DFT results

Calculations on Cd3HgS3Se (Pm) with DFT (PBEsol) yield a harmonic average of the effective mass of holes over crystal directions of 0.144 m_e, a Voigt–Reuss–Hill shear modulus of 16.13 GPa and a Hill-averaged Young's modulus of 44.32 GPa.
With DFT (PBE), we obtain for Ca2CrMoO8 (I-4m2) (remark: doubtful) a harmonic average of the effective mass of holes over crystal directions of 8.293 m_e.
With DFT (r2SCAN), we obtain for In2GaAlO6 (P-6m2) ((0001) in-plane biaxial strain of -2.25%, no out-of-plane cell relaxation) (remark: doubtful) a harmonic average of the effective mass of holes over crystal directions of 2.117 m_e.
With DFT (LDA), we obtain for In4AlGaSe3S3 (Cm) ((001) biaxial strain, ε = +2%) a harmonic average of the effective mass of holes over crystal directions of 0.344 m_e.